an isolated pair of neutral Be and Tl atoms, lowest electronic state found, relative to the separate atoms | scalar-relativistic PBE0 (remark: not checked against measurements) | pair interaction energy at an interatomic distance of 0.15 Å 9333.3 eV | pair interaction energy at an interatomic distance of 0.2 Å 5186.0 eV | pair interaction energy at an interatomic distance of 0.25 Å 3211.9 eV | pair interaction energy at an interatomic distance of 0.3 Å 2125.2 eV | pair interaction energy at an interatomic distance of 0.35 Å 1455.1 eV | pair interaction energy at an interatomic distance of 0.4 Å 1023.3 eV
gas-phase dissociation InBr3(NHMe2)⁺ (in loosely held pieces) → InBr3⁺ + HNMe2 | ωB97M-V//ωB97X-D3(BJ) (remark: not checked against measurements) | dissociation energy at 0 K 2.52 eV
amorphous TiO₂ film surface with an areal OH density of 4.1/nm², reaction HfI4 → HfI3* + I*, 1.46 nm² cell, gas at 10 Pa | transition-state theory on optB88-vdW//r2SCAN+rVV10 (remark: r2SCAN+rVV10 missed its lab check on sticking probabilities; one patch of a glass that a learned potential made; other bonds change too; the product can fall back, so it assumes a further step that takes 1 s; with estimated vibrations) | log10 of the net rate per site in s⁻¹ at 150 °C, ignoring competing reactions -6.3 | log10 of the net rate per site in s⁻¹ at 250 °C, ignoring competing reactions -5.2 | log10 of the net rate per site in s⁻¹ at 350 °C, ignoring competing reactions -4.5 | log10 of the net rate per site in s⁻¹ at 450 °C, ignoring competing reactions -4.8
the gas-phase dissociative ionization e⁻ + InH2(OH2) → InH(OH2) + H⁺ + 2 e⁻ | ωB97M-V//ωB97X-D3(BJ) (remark: not checked against measurements) | thermodynamic energy threshold E_thr at 0 K 14.99 eV
bare Ru(0001) surface, reaction [C6H17N2Si]* + Hf(NEtMe)4 → NEtMe* + [C6H17N2Si]Hf(NEtMe)3* (Hf(NEtMe)4 = tetrakis(ethylmethylamido)hafnium) at a full inhibitor layer of bis(dimethylamino)dimethylsilane (bound by SiMe2(NMe2)2 → SiC6H17N2* + ½ H2; 1.9 per nm²), 1.57 nm² cell, gas at 10 Pa | transition-state theory on optB88-vdW//r2SCAN+rVV10 (remark: not checked against measurements; from a constrained structure, not a true saddle; the final products' energy is unknown; with estimated vibrations) | log10 of the net rate per site in s⁻¹ at 150 °C, ignoring competing reactions -32.2 | log10 of the net rate per site in s⁻¹ at 250 °C, ignoring competing reactions -27.4 | log10 of the net rate per site in s⁻¹ at 350 °C, ignoring competing reactions -24.1
gas-phase reaction Hf(CH3O)3Cp + cyclo[NHSiH2NHSiH2] → Hf(cyclo[NSiH2NHSiH2])(CH3O)3 + CpH, second reactant: a molecular model of a silazane ring of two Si; surface modeled: silicon nitride | ωB97X-D3(BJ) | Hf–N internuclear separation for the new bond in the first-listed product 2.05 Å | Mayer bond order of the new Hf-N bond in the first product 0.93 | net atomic charge of Hf in the first product by Hirshfeld partitioning 0.88 e | new H–C bond length in the second product 1.11 Å | Mayer bond order (MBO) of the newly formed H–C bond in the second product 0.92
the aqueous equilibrium [Sb(OH)4]⁻ + H3PO4 ⇌ [Sb(HPO4)(OH)2(H2O)]⁻ + H2O, ligand, in any protonation state: phosphate | ωB97M-V/SMD//B3LYP-D4 with 12 explicit outer waters plus a DLPNO-CCSD(T) correction found without them (remark: not checked against measurements, and ωB97M-V/SMD's mean absolute error on binding constants is 1.8 log units) | logarithm of the equilibrium constant (log_10 K) at 25 °C 12.6
3C-silicon carbide, point defect Be(Si), charge -1, 1 unpaired electron, no free-carrier scattering, 1e20 defects/cm³ | PBEsol (partly with r2SCAN force constants) + T-matrix and Boltzmann transport (remark: the same calculation in r2SCAN missed its lab check on dopants that give free carriers; the defect's scattering is probably a little low; leaves out scattering by the defect's spin or reorientation; may not be converged in the phonon mesh; from a small supercell, whose images affect the defect strongly; sensitive to a small gap between the defect's levels) | LTC at 300 K with the defect modelled solely by changes in interatomic force constants 253 W m⁻¹ K⁻¹
a-SiCN:H (21 at.% H, Si₄₆N₃₂C₂₆H₂₈), reaction Si-N + NH3 → Si-NH2 + H-N of one molecule with one Si-N bond, at one 1.84 Å bond picked for a low transition state, with the attacked Si bonded to 1 N and 3 C, and the leaving N to 3 Si at angles of 84° and 132° to the bond | PBE0-D3(BJ) on r2SCAN+rVV10 geometries (remark: not checked against measurements; the glass is a bond-switching model; this glass's gap and easiest reactions may be those of defects) | energy of the unreacted molecule adjacent to the bond vs. the isolated molecule and guest-free glass -0.49 eV
copper–barium neutral-atom pair in isolation, lowest electronic state found, relative to the separate atoms | scalar-relativistic LDA (remark: not checked against measurements) | pair interaction energy at an interatomic distance of 0.7 Å 731.7 eV | pair interaction energy at an interatomic distance of 0.8 Å 434.2 eV | pair interaction energy at an interatomic distance of 0.9 Å 258.1 eV | pair interaction energy at an interatomic distance of 1 Å 156.2 eV | pair interaction energy at an interatomic distance of 1.1 Å 96.88 eV | pair interaction energy at an interatomic distance of 1.2 Å 61.26 eV
dissociation of ZnH(CF₃) into Zn(CF₃) and H in the gas phase | B2GP-PLYP-D3(BJ)//ωB97X-D3(BJ) (remark: not checked against measurements) | energy required to break the bond at T = 0 K 3.26 eV
F-substituted m-ZrO₂(1̄11), initially bare, with 1.5 O per nm² removed and 2 F added for each, reaction O(surface) + F2(g) → 2 F(surface) + 1/2 O2(g), 1.33 nm² cell | RPBE//r2SCAN+rVV10 (remark: not checked against measurements) | mean energy change of the reaction on going from zero to this coverage -4.86 eV
gas-phase reaction SiCl4(OH2) → SiCl4 + H2O | ωB97M(2)//PBE0-D3(BJ) (remark: not checked against measurements; a ligand is only loosely held) | BDE at 298 K 2.8 kJ/mol
gas-phase DEA channel BH₂(PH₃) + e⁻ → BH₂⁻ + PH₃ | PBE0-D3(BJ)//ωB97X-D3(BJ) (remark: not checked against measurements; a ground state's spin is unsure) | thermodynamic energy threshold E_thr at 0 K 1.31 eV
one Pt atom on free-standing monolayer h-BN with a single N vacancy | HSE06+rVV10 on r2SCAN+rVV10 geometries (remark: the same calculation in r2SCAN+rVV10 missed its lab check) | binding energy at the global-minimum site with respect to the free atom, positive if bound 7.10 eV | transition-state energy relative to the isolated atom, for passage through the sheet -2.93 eV | energy relative to an adatom on the pristine sheet at its deepest site -5.55 eV | ETS for penetration vs. adatom on the pristine sheet -1.38 eV
In-Ga-Zn oxide (amorphous, 2:1:1 metal atomic ratio), O atom (bonded to 1 In and 2 Ga; 3.80 Å from the defect) at interstitial H (charge -1; as a hydroxyl; nearest metals Zn at 2.1 Å, Zn at 2.3 Å, Ga at 2.3 Å, In at 2.7 Å and In at 3.0 Å) | HSE06 on r2SCAN geometries (remark: such values missed their lab check; a learned potential made the glass; it may ionize in a larger cell; metals trap two of the electrons, and in HSE06 such forms are almost never as stable as charge +1) | NQCC C_Q for ¹⁷O 5.98 MHz